Calculated properties

We ran ωB97X-D3(BJ) on gaseous HfCpMe⁺ (doublet, cation of: (cyclopentadienyl)(methyl)hafnium) and found that its minimum Hf–C distance between central atom and ligand is 2.156 Å, its largest Hf–C separation between centre and ligand is 2.468 Å and its C–Hf–Cp bond angle is 114 °. We ran PBE0-D3(BJ) on gaseous HfCp(NMe2)3 and found that its shortest Hf-C distance, centre to ligand is 2.515 Å, its max. Hf-C bond length (central atom to ligand) is 2.555 Å, its coordination bond length Hf-N, central atom to ligand is 2.044 Å, its intrinsic atomic orbital charge on the central Hf is 1.34 e and its QTAIM charge on the central Hf is 2.39 e. We ran ωB97X-D3(BJ) on gaseous Hf(EtCp)⁻ (triplet, anion of: (ethylcyclopentadienyl)hafnium) (remark: a ground state's spin is unsure) and found that its minimum Hf–C distance between central atom and ligand is 2.426 Å and its largest Hf–C separation between centre and ligand is 2.436 Å. When gaseous HfCp2Cl⁺ (singlet, cation of: chlorobis(cyclopentadienyl)hafnium) is calculated with ωB97X-D3(BJ), the minimum Hf–C distance between central atom and ligand is 2.442 Å, the largest Hf–C separation between centre and ligand is 2.469 Å, the Hf–Cl distance is 2.345 Å, the narrowest Cl-Hf-Cp angle is 112 °, the maximum Cl–Hf–Cp angle is 113 ° and the ∠(Cp_cent–Hf–Cp_cent) is 135 °.